When a freestanding 0.41-nm-thick (111)-oriented thin film of nickel monoaluminide [Pm-3m] (conduction along [1-21] at 300 K, 5 layers of atoms, each face ending in aluminum) is calculated with RPBE on rescaled r²SCAN geometries (remark: not checked against measurements), the ballistic conductance divided by width (Gb/W) is 4.82 G₀/nm, the area-normalized ballistic conductance is 0.887 ×10¹⁵ S/m², the specific ballistic conductance (G/A) divided by its bulk value is 0.875 and the bulk-normalized conductivity (CRTA, same τ as bulk) is 0.926.
When a free-standing 0.59 nm thick (001) film of NbAs [I41md] (4 atomic layers, unlike faces with the top one Nb-terminated, with 8.3 F atoms/nm² adsorbed in an ordered layer on the top face, 300 K, current along the more conductive in-plane <100> axis) is calculated with RPBE on rescaled r²SCAN geometries (remark: not checked against measurements; functionals differ widely on its moments), the Sharvin conductance per width GSh/W at a Fermi-level offset of -0.2 eV is 6.05 G₀/nm, the Sharvin conductance per width GSh/W at a Fermi-level offset of -0.1 eV is 5.98 G₀/nm, the Sharvin conductance per width GSh/W at a Fermi-level offset of +0.1 eV is 5.13 G₀/nm and the Sharvin conductance per width GSh/W at a Fermi-level offset of +0.2 eV is 3.51 G₀/nm.